Computed values

## Al(CH3)2* → Al(CH3)* + CH3* on Al-terminated NiAl(100)
r2SCAN+rVV10//rev-vdW-DF2 results
remark: the same calculation in rev-vdW-DF2 missed its lab check
forward barrier Ea,fwd, referenced to the adsorbed reactant: 0.16 eV

## reaction Al(N(CH3)2)(MeCp)* → Al(MeCp)* + N(CH3)2* on Al-terminated D023-ZrAl3(110)
r2SCAN+rVV10//rev-vdW-DF2 results
remark: the same calculation in rev-vdW-DF2 missed its lab check
forward barrier Ea,fwd, referenced to the adsorbed reactant: 0.84 eV

## SiI2* dissociation to SiI* + I* on the Ti5Si3(0001) surface exposing both Si and Ti
rev-vdW-DF2 results
remark: this method missed its lab check; the program warned about an electronic state; further bonds break past the saddle
forward barrier Ea,fwd, referenced to the adsorbed reactant: 0.98 eV
transition-state energy relative to the gas-phase reactant: -2.97 eV

## the reaction Co(CH2CHCH2)(CO)3* → Co(CH2CHCH2)(CO)2* + CO* on Co(0001)
rev-vdW-DF2 results
remark: this method missed its lab check; a ligand is bound by another atom than usual; it probably has a faster way to split; the saddle is mainly another motion than the bond's breaking
forward barrier Ea,fwd, referenced to the adsorbed reactant: 0.16 eV